Calculated properties

| Compound | System | Theory | Remark | Principal ⁷³Ge hyperfine value (smallest in size) [MHz] | Principal ⁷³Ge hyperfine value (middle in size) [MHz] | Principal ⁷³Ge hyperfine value (largest in size) [MHz] |
|---|---|---|---|---|---|---|
| germanium (Ge) | Fe at a substitutional site (Fe_Ge), at the measured lattice, charge -2, spin 2, about D2d symmetry, nucleus: Ge with 4 Ge at 2.43 to 2.45 Å, 6.17 Å from the atom with the most spin, mean of 4 alike | hybrid DFT (HSE06) | the isotropic part lacks core polarization | -1.58 | -1.60 | -1.82 |